m-zirconium oxide, Ni replacing Zr (NiZr), charge +1, spin 1/2, about C1 symmetry, nucleus: Zr with 7 O at 2.04 to 2.42 Å, 2.42 Å from the atom with the most spin by DD-PBE0 on HSE06 geometries (remark: not checked against measurements; a lower, rearranged state exists) -> quadrupolar coupling constant of ⁹¹Zr -48.4 MHz
added In atom in a-Zr2Al2O7, E_F = E_g/2 above the VBM by r²SCAN+rVV10 on r²SCAN geometries (remark: not checked against measurements; a learned potential made the glass) -> thermodynamically stable charge state 3 e